amorphous InGaZnO4, In atom (bonded to 5 O at 2.05 to 2.18 Å), defect-free, quenched sample 5
functional: LAK on r2SCAN geometries
remark: such values missed their lab check, which had only other elements; a learned potential made the glass
¹¹⁵In quadrupolar coupling constant C_Q: -97 MHz